Simulation summary

When the gas-phase oxidative addition RhCl(PF3)2 + Si2H6 → Rh(SiH3)2Cl(PF3)2 is calculated with r2SCAN-D4//ωB97X-D3(BJ) (remark: the same calculation in ωB97M-V missed its lab check on transition metals' reaction enthalpies; the bond is only partly broken in the product), the enthalpy change of the reaction at 298 K is -133.4 kJ mol⁻¹.